Simulation summary

When Ni5Zn2As(100) surface in #139 (5.4 Å film) is calculated with HSE06, the DOS within ~0.2 eV of EF is 0.463 states/eV per atom.
We ran PBEsol on MgRh5Zn4 in #123 and found that its incompressibility is 179 GPa.
When a Se dopant on a Te site in Pb6S5Te in #10 (1 in 4) is calculated with HSE06 (remark: doubtful: it includes the strain energy of another functional's geometry), the energy of substitution is -0.50 eV.
When a neutral Y-on-Pd antisite defect in YPd2Al in #194 (32-atom cell) is calculated with LAK, the DOS within ~0.4 eV of EF is 0.524 states/eV per atom.
When the (100) surface of Pd8Ag in I4/mmm (8.3 Å film) is calculated with r2SCAN, the DOS within ~0.2 eV of EF is 1.759 states/eV per atom.
When SnGe6Se3S2Te2 in Imm2 is calculated with BLYP (remark: doubtful: it includes the strain energy of another functional's geometry), the formation energy from the elements is -0.16 eV/atom.
We ran r2SCAN on a neutral missing O atom (site 2 of 2) in 6H-BaFeO3 (30-atom cell) and found that its DOS within ~0.4 eV of EF is 0.196 states/eV per atom, its near-EF spin polarization is -88.48 %, its total spin magnetic moment of the cell is 20 μB and its maximum local spin moment is 3.763 μB.
We ran PBEsol on Ag3Bi3ZrS8 in #166 and found that its a is 7.914 Å and its length of lattice vector c is 18.43 Å.
When Zr2TeSe3 in #8 is calculated with PBEsol, the longitudinal sound speed in the polycrystalline material is 4.346 km/s, the polycrystalline shear wave velocity is 2.295 km/s and the ΘD (elastic) is 273.0 K.
When ZrNiSi(100) surface in #139 (11.1 Å film) is calculated with PET-OMat-S (machine-learned potential), the surface energy σ is 2.15 J m-2.
We ran HSE06 on Ba4TeI4(010) surface in #12 (7.3 Å film) (remark: doubtful: it includes the strain energy of another functional's geometry) and found that its surface energy σ is 0.32 J m-2.
When Na2MgSnSe4 in #82 is calculated with HISS, the conduction-band effective mass is 0.29 mₑ.
When an Ag dopant on a Pb site in CsCl-type LiPb (1 in 16) is calculated with r2SCAN, the a is 3.515 Å, the ⟨d⟩ from the doped site to its 8 NNs is 2.957 Å and the change in average atomic volume is -2.224 %.
We ran r2SCAN on a neutral missing Cu atom (site 1 of 2) in TiCu6Al6 in #12 (26-atom cell, from the pure elements) and found that its energy of formation is 1.29 eV.
When Ge3As2P in #12 is calculated with vdW-DF2, the calculated band-gap energy is 0.46 eV.
We ran MS0 on a neutral Cr-on-Mn antisite defect in MnCr2Se4 in #227 (28-atom cell, from the pure elements) (remark: doubtful: it includes the strain energy of another functional's geometry) and found that its energy of formation is 1.03 eV.
We ran Stillinger-Weber (force field) on CdHg2STe2 in #36 and found that its V/N is 30.5 Å3/atom.
We ran HSE06 on Mg3Ir2Ag in #123 (remark: doubtful: it includes the strain energy of another functional's geometry) and found that its formation energy from the elements is -0.35 eV/atom.
When Sn3Si3C2 in Pmm2 is calculated with r2SCAN, the DOS within ~0.4 eV of EF is 0.153 states/eV per atom.
When LaYIrGa in Amm2 is calculated with r2SCAN+SOC, the V/N is 24.3 Å3/atom.
When the (100) surface of MgMnP in P4/nmm (3.7 Å film) is calculated with HSE06, the DOS within ~0.2 eV of EF is 0.120 states/eV per atom, the near-EF spin polarization is 90.73 % and the maximum local spin moment is 4.176 μB.
We ran r2SCAN on a neutral missing Sr atom (site 2 of 2) in Sr3Fe2SnO9 in #147 (45-atom cell) and found that its mean outward NN displacement Δr around the defect is 0.103 Å and its maximum host-atom displacement is 0.131 Å.
We ran PET-OMAD-S (machine-learned potential) on Al4Ga2PN5 in #5 (remark: doubtful: the cell and its end members may not have kept one structure) and found that its E_mix (ref. Al2GaP3 and Al2GaN3, both Immm) is 222.3 meV atom⁻¹.
We ran r2SCAN on CeSn(10-10) surface in #194 (11.3 Å film) and found that its work function Φ is 2.47 eV.
When BaMgAsH in P4/nmm is calculated with r2SCAN+D3(BJ) (remark: doubtful: it includes the strain energy of another functional's geometry), the formation energy from the elements is -1.00 eV/atom.
We ran r2SCAN on an In dopant on a Bi site in Ni5GaBi in #123 (1 in 4) and found that its a is 3.570 Å, its length of lattice vector c is 7.321 Å, its ⟨d⟩ from the doped site to its 8 NNs is 2.634 Å and its change in average atomic volume is -0.767 %.
We ran DD-PBE0 on MgHgZn2S4 in #160 and found that its calculated largest Eg near the Fermi energy is 2.193 eV and its calculated highest occupied to lowest unoccupied eigenvalue gap is 2.193 eV.
We ran HSE12s on LiNi14Au5 in #87 (remark: doubtful: the run may have ended in a false, metastable or unconverged electronic or spin state) and found that its DOS within ~0.4 eV of EF is 0.237 states/eV per atom, its near-EF spin polarization is -11.46 % and its maximum local spin moment is 1.034 μB.
We ran SOGGA on the (001) surface of MnTiO3 in Pnma (10.2 Å film) (remark: not the ground state) and found that its maximum local spin moment is 4.407 μB.
We ran r2SCAN+D3(BJ) on a Bi dopant on a Te site (next to 1 Hg and 3 Zn) in HgZnSTe in #3 (1 in 6) and found that its energy of substitution is 1.71 eV.
When an Al dopant on a Ga site in Ti6Ga2C in #225 (1 in 8) is calculated with HISS, the DOS within ~0.4 eV of EF is 0.418 states/eV per atom, the near-EF spin polarization is -5.56 %, the total spin magnetic moment of the cell is 27.03 μB and the maximum local spin moment is 0.803 μB.
We ran PBEsol on a neutral Fe-on-Sb antisite defect in Hf2FePtSb2 in #122 (24-atom cell) and found that its maximum local spin moment is 2.809 μB.